We ran BLYP on a neutral Al-on-Nb antisite defect ($\mathrm{Al_{Nb}}$) in aluminum niobate (space group I$\bar{4}$m2) (simulation box of 30 atoms) and found that its total spin moment m$_{s}$ of the cell is 1.999 μB and its maximum site-projected spin moment is 0.516 μB.
We ran DFT-LDA on a neutral Si vacancy in Ge3Si3N8 (space group R3) (28-atom cell) and found that its total spin moment m$_{s}$ of the cell is 4 μB and its maximum site-projected spin moment is 0.679 μB.
We ran r²SCAN on a Li-on-Mg substitution ($\mathrm{Li_{Mg}}$) (site 4 of 4) in magnesium sulfide (space group P6$_{3}$mc) (1 in every 24 substituted) (remark: doubtful) and found that its total spin moment m$_{s}$ of the cell is 0.999 μB.
We ran GGA-PBE on a neutral Al vacancy defect ($\mathrm{Vac_{Al}}$) (site 2 of 3) in ordered Ga$_{0.5}$Al$_{0.5}$As (space group P3m1) (simulation box of 48 atoms) (remark: doubtful: the moment doesn't fit the electron count, so bands are partly filled on this k-mesh) and found that its total spin moment m$_{s}$ of the cell is 0.714 μB and its maximum site-projected spin moment is 0.116 μB.
We ran DFT-LDA on a neutral Si vacancy defect ($\mathrm{Vac_{Si}}$) (site 2 of 8) in ordered Si$_{0.5}$Ge$_{0.4375}$Sn$_{0.0625}$ (space group Cm) (simulation box of 48 atoms) and found that its total spin moment m$_{s}$ of the cell is 0.000 μB and its maximum site-projected spin moment is 0.000 μB.
When a Mg-on-Co substitution ($\mathrm{Mg_{Co}}$) in CoInO$_{3}$ (space group P6$_{3}$/mmc) (1 in every 6 substituted) is calculated with GGA-PBE (remark: doubtful), the total spin moment m$_{s}$ of the cell is 8.916 μB.
When a Pb-on-Sc substitution ($\mathrm{Pb_{Sc}}$) in scandium phosphate (space group I$\bar{4}$) (1 in every 4 substituted) is calculated with mBJ, the total spin moment m$_{s}$ of the cell is 1 μB and the maximum site-projected spin moment is 0.180 μB.
When a Sb-on-Te substitution ($\mathrm{Sb_{Te}}$) (site 4 of 4) in a sheet of Ga$_{3}$Te$_{2}$Se (1 in every 12 substituted) is calculated with PBEsol+D3 (remark: doubtful), the total spin moment m$_{s}$ of the cell is 0.400 μB and the maximum site-projected spin moment is 0.057 μB.
When an In-on-Ge substitution ($\mathrm{In_{Ge}}$) (site 3 of 5) in Ge$_{5}$Si (space group P$\bar{3}$m1) (10% In-doped) is calculated with DFT-LDA (remark: doubtful), the total spin moment m$_{s}$ of the cell is 0.118 μB and the maximum site-projected spin moment is 0.081 μB.
When a C-on-N substitution ($\mathrm{C_{N}}$) in B1 aluminum nitride (6.25% C-doped) is calculated with GGA-PBE (remark: doubtful), the total spin moment m$_{s}$ of the cell is 0.342 μB and the maximum site-projected spin moment is 0.111 μB.
When a neutral Cu interstitial ($\mathrm{Cu_{i}}$) in Sr$_{2}$H$_{3}$I (space group P$\bar{3}$m1) (simulation box of 24 atoms) is calculated with HSE (remark: doubtful), the total spin moment m$_{s}$ of the cell is 0.000 μB and the maximum site-projected spin moment is 0.000 μB.
We ran mBJ on an Al-on-Sn substitution ($\mathrm{Al_{Sn}}$) (site 2 of 3) in SnMgO$_{2}$ (space group Pm) (1 in every 6 substituted) and found that its total spin moment m$_{s}$ of the cell is 1 μB and its maximum site-projected spin moment is 0.297 μB.